First-principles data

The point defect Ta_Zr (next to 3 C) in trigonal Al1 C1 N1 Zr3 [P-3m1] (substituted fraction x = 1/18) was studied in PET-MAD-S 1.6 (machine-learned potential), where its substitution energy equals 0.2 eV.

Within r2SCAN+D3(BJ), a vanadium atom occupying a Ti lattice site (site 3 of 3) in orthorhombic Nb1 Ru6 Ta2 Ti3 [Fmm2] (substituted fraction x = 1/6) is found to have a substitution energy of 1.1 eV.

Within hybrid DFT (HSE06), the point defect Mo_Ti in tetragonal Ga1 Mg2 Ti1 [P4/mmm] (substituted fraction x = 1/8) is found to have a substitution energy of 0.8 eV.

The point defect Cd_Nb in hexagonal Nb3 Te4 [P63/m] (substituted fraction x = 1/18) was studied in r2SCAN-L (remark: doubtful: it includes the strain energy of another functional's geometry), where its substitution energy equals 1.4 eV.

Within DFT (PBEsol), the point defect Si_Ga in hexagonal Cu3 Ga2 Y1 [P63/mmc] (substituted fraction x = 1/12) is found to have a substitution energy of -0.4 eV.

Within optB88-vdW, the point defect O_S (3-fold site) in monoclinic Ge4 S2 Sn1 Te3 [Cm] (substituted fraction x = 1/6) (remark: doubtful: it includes the strain energy of another functional's geometry) is found to have a substitution energy of -1.1 eV.

Within r2SCAN+SOC, Li substituting for Cu in Ca4Cu [P-1] (1 in 6) (remark: doubtful: it includes the strain energy of another functional's geometry) is found to have a substitution energy of 0.3 eV.

Sc substituting for Ti in ZrTiPd2Cu2Al2 [P-4m2] (1 in 4) was studied in r2SCAN+SOC (remark: doubtful: it includes the strain energy of another functional's geometry), where its substitution energy equals -0.5 eV.